First-principles data

crystal, symmetry, theory, enthalpy of formation [eV per atom]
Ba6Sn5O16, I4/mmm, r²SCAN, -2.50